{"formula": "amorphous In-Ga-Zn-O (In:Ga:Zn = 5:1:3)", "case": "O atom (bonded to 3 In; 3.60 Å from the defect) at an O vacancy (charge 0; the missing O was bonded to 2 In, 1 Ga and 1 Zn; nearest metals In at 1.7 Å, In at 1.9 Å, Zn at 2.6 Å, Ga at 3.2 Å and Ga at 3.3 Å)", "xc": "HSE06 on r2SCAN geometries", "remark": "such values missed their lab check; a learned potential made the glass", "nuclear quadrupole coupling constant C_Q of ¹⁷O [MHz]": 5.37}
{"formula": "reaction MoH2Cp2* + H* → MoHCp2* + H2* on Si-terminated Mo5Si3(110)", "xc": "harmonic transition-state theory on RPBE//rev-vdW-DF2", "remark": "a lower path, on which other bonds change too, may exist", "log10 k_fwd (s⁻¹ per site, unit coverages) at 200 °C": -3.3, "log10 k_fwd (s⁻¹ per site, unit coverages) at 300 °C": -0.4, "log10 k_fwd (s⁻¹ per site, unit coverages) at 400 °C": 1.7, "log₁₀(k_−1/s⁻¹), reverse step, per site with θ = 1 for each reacting adsorbate, T = 300 °C": -3.3}
{"formula": "the reaction Ni(iPr-amd)* → Ni(CH3CH(CH3)NC(CH3)NC(CH3)CH3)* + H* on Al-terminated NiAl(100)", "case": "iPr-amd: N,N'-diisopropylacetamidinate", "xc": "rev-vdW-DF2", "remark": "this method missed its lab check; the barrier may be too low, as DFT didn't follow the whole path", "E_TS − E_IS, with the adsorbed reactant as initial state [eV]": 0.65}
{"formula": "F⁻ attack on a GeH₂(SiH₃)-SiH₃ cluster representing SiGe with Ge–Si bond rupture in aqueous medium", "case": "6 further explicit waters, etchant at 1 mol/L, an alternative to the lowest path found, direct path with no adduct", "xc": "ωB97M-V/C-PCM//B3LYP-D4", "remark": "this method missed its lab check; rough, as a constrained structure stands in for a saddle; ωB97M-V's barriers for Ge and SiGe are far above those from measured etch rates", "Gibbs free energy barrier at 25 °C (largest rise from the reactants or any preceding minimum) [kJ mol⁻¹]": 178.0}